Computed values

Q: What does RPBE//rev-vdW-DF2 give for the step NH$_3$* + Cl* → NH$_2$* + HCl* on Al$_3$Ta(110) with Al termination (remark: a lower minimum lies just before the saddle)?
A: The activation energy E$_a$ (reference: reactants adsorbed separately) is 1.38 eV.

Q: What does ωB97X-D3(BJ) give for the gas-phase reaction HfI4 + Si(OH)(CH3)(OSiH3)2 → Hf(OSi(CH3)(OSiH3)2)I3 + HI (second reactant: a molecular model of a silanol beside a methyl; surface modeled: a low-k organosilicate)?
A: The ΔS$_r$(T = 298 K, P = 1 bar) is -40.5 J/(mol K) and the ΣZPE(products) − ΣZPE(reactants) is -10.5 kJ mol⁻¹.

Q: What does r²SCAN+rVV10 give for calcium- and titanium-codoped wurtzite GaN, with 12.5% and 12.5% of cation sites occupied, respectively (stress-free, one quasi-random Ga36Ca6Ti6N48 cell)?
A: The average Z*$_{Born}$(N) for directions perpendicular to c is -2.75 e and the mean c-axis Born effective charge of N is -2.88 e.

Q: What does r²SCAN + SOC + Boltzmann transport with a constant mean free path give for tetragonal Pt$_5$CdAs (#123) (r2SCAN structure) (remark: the same calculation in r2SCAN missed its lab check)?
A: The Hall carrier concentration n$_H$ at 295 K (from the magnitude of the mean R$_H$) is 0.956 ×10²² cm⁻³ and the 295 K Hall mobility per nm of MFP is 3.87 cm²/(V s).

Q: What does rev-vdW-DF2//r²SCAN+rVV10 give for HfCl4 adsorbed on a full inhibitor layer of pyridine (bound by pyridine → C5H4N* + ½ H2; 4.5 per nm²), less one molecule per cell, on clean (100)-oriented TiN surface (1.78 nm² cell) (remark: not checked against measurements)?
A: The molecular adsorption energy (negative if bound) is -0.74 eV.

Task: estimate the LAK ΔSCF on r²SCAN geometries result for a Ga atom (neighbours O at 1.92, 1.95, 1.97, 1.99, 2.10 and 2.32 Å; nearest metal Ga at 3.13 Å) in amorphous In-Ga mixed oxide with a molar In-to-Ga ratio of 1:5 (defect-free, quenched sample 2) (remark: not checked against measurements; a learned potential made the glass).
Answer: ΔE$_B$(Ga 2p) with respect to the pristine-film Ga average 0.33 eV

Q: What does B3LYP-D4/C-PCM give for the third transition state in the aqueous cleavage of the Si-N bond of Si(OH)-NH at a corner of the cage Si4(NH)6, whose other corners bear H (a cluster model of silicon nitride) by water (helped by H3PO4) (3 further explicit waters, etchant at 1 mol/L, associative path; at this point: Si-O forms)?
A: The internuclear distance of the scissile Si–N bond to the leaving group is 1.886 Å, the absolute value of the imaginary frequency is 70 1/cm, the Si···O distance for the bond being formed is 2.828 Å and the angle θ between the incipient bond and the bond to the leaving group (LG) is 172 degrees.

Task: estimate the LDA result for dual cation-doped m-Hf$_{0.5}$Zr$_{0.5}$O$_2$ (P21/c) with Al on 3.12% and Sc on 3.12% of cation sites and charge-compensating vacancies on 1.56% of O sites (stress-free, one quasi-random Hf15Zr15AlScO63 cell) (remark: not checked against measurements).
Answer: minimum pseudocubic lattice parameter 5.069 Å, pseudocubic lattice parameter b$_{pc}$, with a$_{pc}$ ≤ b$_{pc}$ ≤ c$_{pc}$ 5.142 Å and largest pseudocubic lattice parameter 5.216 Å

Task: estimate the rev-vdW-DF2 result for Ru(CH3)Cl3(a) + H(a) → RuCl3(a) + CH4(a) on RuAl(100) (Al-terminated) (remark: this method puts whole depositions too far uphill; a bond is so stretched that an adsorbate may be little more than its pieces).
Answer: ΔE$_r$ (each adsorbed species calculated separately) 0.21 eV

Task: estimate the CCSD(T)//PBE0-D3(BJ) result for the gas-phase reaction [NbMe5]2 → 2 NbMe5 (remark: not checked against measurements; the dimer is a loose pair).
Answer: reaction enthalpy for dissociation at 298 K 15.1 kJ mol⁻¹

Task: estimate the PBEsol result for Si-substituted Pca2₁ Hf$_{0.5}$Zr$_{0.5}$O$_2$, 6.25% of cation sites ((001) film at -3% biaxial strain, one quasi-random Hf15Zr15Si2O64 cell, single domain, axis 1 the long one and 3 along the polarization as counted from fluorite) (remark: not checked against measurements).
Answer: piezoelectric coefficient e$_{31}$ -0.60 C/m², piezoelectric coefficient e$_{32}$ -1.65 C/m², piezoelectric coefficient e$_{15}$ 0.05 C/m² and piezoelectric coefficient e$_{24}$ 0.88 C/m²

Q: What does PBEsol give for Ni migration by the interstitial mechanism in hexagonal La2O3 (P-3m1) (path: the lowest for long-range travel within one plane, charge 0) (remark: not checked against measurements)?
A: The migration barrier is 0.61 eV, the activation volume for migration (positive when the barrier increases with pressure) is -3.0 Å^3, the rate of change of the diffusion barrier with equibiaxial tensile strain in the (001) plane is 152 meV/%, the lower limit over orientations of the slope of hopping barrier versus tensile strain, uniaxial loading along [100] is 4 meV/% and the max. dE_m/dε over orientations (uniaxial stress ∥ [100], tensile ε > 0) is 62 meV/%.

Task: estimate the r²SCAN-D4//ωB97X-D3(BJ) result for gas-phase NOI fragmenting into NO and atomic iodine (remark: not checked against measurements).
Answer: BDE(0 K) 1.00 eV

Q: What does r²SCAN+rVV10 give for the reaction MoCp2H2 → MoH(C5H5)2* + H* (MoCp2H2 = bis(cyclopentadienyl)dihydridomolybdenum) on bare Mo(110) (1.12 nm² cell) (remark: not checked against measurements; the product isn't quite the equation's)?
A: The reaction energy before product desorption, relative to the separated reactants is -4.38 eV.

Q: What does r2SCAN give for tetragonal ordered PtCd$_{0.5}$Zn$_{0.5}$ (#123) (remark: not checked against measurements)?
A: The Pt s contribution to the projected density of states at the Fermi level is 14 %, the Pt p-orbital share of the PDOS at E$_F$ is 13 %, the Pt-d fraction of the projected DOS at the Fermi energy is 44 %, the Cd s contribution to the projected density of states at the Fermi level is 8 %, the Cd p-orbital share of the PDOS at E$_F$ is 7 % and the Cd-d fraction of the projected DOS at the Fermi energy is 1 %.

Task: estimate the PBEsol result for perovskite CaTiO3 with 1 Mg for Ca in 8 formula units (stress-free, space group Pm, pseudocubic axes a ≤ b ≤ c) (remark: the same calculation in r2SCAN+rVV10 missed its lab check; the cell is polar, so this may be a frozen ferroelectric's response).
Answer: soft-mode wavenumber along a 93 1/cm, b-axis soft-mode frequency 71 1/cm, soft-mode frequency (E ∥ c) 139 1/cm, ratio of the soft-mode dielectric strength to the ionic permittivity along a 0.20, b-axis soft-mode contribution normalized to the b-axis ionic dielectric constant 0.52 and soft-mode dielectric strength normalised to the sum over all polar phonons (E ∥ c) 0.18

Q: What does r2SCAN give for an O atom (bonded to 2 Ga and 1 Zn at 1.79 to 2.17 Å) in amorphous Ga-Zn mixed oxide with a molar Ga-to-Zn ratio of 2:1 (defect-free, quenched sample 2) (remark: such values missed their lab check; a learned potential made the glass)?
A: The ¹⁷O QCC (C_Q) is 4.27 MHz and the quadrupolar asymmetry is 0.75.

Task: estimate the r²SCAN-D4//ωB97X-D3(BJ) result for gaseous OsF4⁺ (quartet, cation of: osmium tetrafluoride) (remark: a ground state's spin is unsure).
Answer: E$_{el}$(doublet) − E$_{el}$(quartet) 0.19 eV

Task: estimate the ωB97M-V/C-PCM//B3LYP-D4 result for the aqueous-phase hydrolysis of the Si-N linkage by H$_3$O⁺ in the Si(NH$_2$)$_3$-N(CH$_3$)SiH$_3$ cluster representing SiCN (3 further explicit waters, etchant at 1 mol/L, associative path) (remark: this method missed its lab check; probably overstates the barrier, as another protonated group would leave first; ωB97M-V's Si-N barriers are far below those from measured etch rates).
Answer: largest free energy barrier at 25 °C measured from the reactants or any preceding minimum 69.2 kJ mol⁻¹ and log10 of the Eyring rate constant per bond (s⁻¹) at 25 °C and 1 M etchant 0.7

Task: estimate the RPBE on rev-vdW-DF2 geometries result for single Ga atom on freestanding monolayer 1H-TaS$_2$ with a V_Ta defect (remark: the same calculation in r2SCAN+rVV10 missed its lab check).
Answer: binding energy at the global-minimum site with respect to the free atom, positive if bound 4.70 eV, energy at the penetration transition state, referenced to the free atom -2.40 eV, energy relative to an adatom on the pristine sheet at its deepest site -2.03 eV and saddle-point energy for permeation through the sheet, relative to an adatom on the pristine sheet 0.28 eV

Task: estimate the r2SCAN result for Cu self-diffusion along the Σ13 (320)[001] symmetric tilt grain boundary in fcc Cu (remark: this method missed its lab check).
Answer: E$_a$ along [001], with any defect formation energy included 0.71 eV

Q: What does RPBE//r²SCAN+rVV10 give for the reaction Zn(OCH3)* + CH3OH(g) → Zn(OCH3)2* + H* (on O) at a top Zn atom (originally bonded to 3 O) on clean wurtzite ZnO(10$\bar{1}$0) surface (1.34 nm² cell) (remark: not checked against measurements; a state may be metastable)?
A: The reaction energy of the ligand's uptake is -0.66 eV.

Q: What does ωB97M-V//r²SCAN+rVV10 give for the reaction O-[C5H13O2Si]* + HfCl4 → O-HfCl3* + [C5H13O2Si]Cl at a full inhibitor layer of trimethoxy(propyl)silane (bound by Si(nPr)(OMe)3 + H* → SiC5H13O2* + CH4O; 2.8 per nm²), less one molecule per cell, on amorphous SiO2 with 4.1 OH per nm² (1.45 nm² cell) (remark: not checked against measurements; one patch of a glass that a learned potential made; the slab has a lower form)?
A: The reaction energy before product desorption, relative to the separated reactants is -0.64 eV.

Task: estimate the HSE06 result for a Cl substitutional (ClSi) in diamond cubic elemental silicon (in its lowest form at each charge) (remark: the spin is unsure).
Answer: CTL (+2/+1) referenced to the valence band edge, cell volume changed hydrostatically by -1.5% 0.162 eV, CTL (+2/+1) referenced to the valence band edge, cell volume changed hydrostatically by +1.5% 0.167 eV, ε(+2/+1) − E$_{VBM}$ for the lowest-energy orientation under [110] uniaxial stress at -1% strain 0.069 eV and ε(+2/+1) − E$_{VBM}$ for the lowest-energy orientation under [110] uniaxial stress at +1% strain 0.120 eV

Task: estimate the HSE06-D3(BJ)//r²SCAN+rVV10 result for the etch step SF6(g) → 2 F (each on 2 Hf) + SF4 (on 1 O) (SF6 breaking its S-F bond) on bare monoclinic HfO2(001) (1.06 nm² cell) (remark: not checked against measurements; the surface is metastable, as it has a lower form).
Answer: E$_a$ from the adsorbed state 1.51 eV, E$_{TS}$ relative to the separated reactants 1.17 eV, reverse activation energy 4.71 eV and overall activation energy, taken as the largest climb from any state to a later one 1.51 eV

Q: What does harmonic transition-state theory on optB88-vdW//rev-vdW-DF2 give for the transfer of one C atom from CH$_2$C* to the Si/Ti-terminated C54-TiSi$_2$(131) surface (axes a < b < c) to give CH$_2$* and C* (remark: the same calculation in rev-vdW-DF2 missed its lab check on barriers; the surface itself rearranges)?
A: The lg(k$_{rev}$/s⁻¹) at 300 °C, site-normalised, unit coverages is 1.4.

Task: estimate the rev-vdW-DF2 result for Ag-doped stepped Ru(10$\bar{1}$5) (one dopant atom on the Ru site 3.9 Å below the surface) (remark: this method missed its lab check on pure metals).
Answer: substitution energy E$_{sub}$ (Ag on the Ru site, elemental solid reference states) 1.68 eV

Task: estimate the rev-vdW-DF2//r²SCAN+rVV10 result for SiCl4 adsorbed on bare zinc-blende ZnS(110) (coverage 0.82 per nm², intact) (remark: the same calculation in r2SCAN+rVV10 missed its lab check; at best metastable, as a reacted form is lower in r2SCAN+rVV10).
Answer: energy of adsorption, negative when adsorption is favorable -0.46 eV

Task: estimate the DD-RSH-CAM result for the P interstitial (P$_{i}$) in cristobalite-like germanium(IV) selenide (#122) (remark: this charge state isn't settled).
Answer: distance between P and its nearest neighbor Se in the -2 charge state 2.19 Å and distance between P and its nearest neighbor Se in the -3 charge state 2.22 Å

Task: estimate the r²SCAN+rVV10 result for InMe3 adsorbed on fluorinated rutile SnO2(110), with 4.7 terminal F and 4.7 bridging F per nm² (coverage 0.78 per nm², reacted: split into InC2H6 (on F) and CH3 (on F), 1 In-C bond opened) (remark: electrons probably enter the slab's conduction band, so it's sensitive to the cell and method).
Answer: E$_c$^nl contribution to E$_{ads}$ -0.37 eV

Q: What does r²SCAN on PBEsol geometries give for Rh$_{80}$N$_{20}$ (amorphous) (melt-quenched) (remark: some light atoms bonded to each other; a learned potential made the glass)?
A: The approximate fractional Rh character of the projected DOS at ε$_F$ is 98 % and the approximate fractional N character of the projected DOS at ε$_F$ is 2 %.

Q: What does HSE06 give for interstitial N in alpha-Al2O3 (R-3c) (charge +2, spin 1/2, about C1 symmetry, nucleus: O with 4 Al at 1.87 to 1.93 Å, 2.28 Å from the atom with the most spin) (remark: a lower, rearranged state exists; the sign means little, as η is near 1)?
A: The ¹⁷O quadrupolar coupling constant C$_Q$ is -2.63 MHz and the η$_{EFG}$ is 0.96.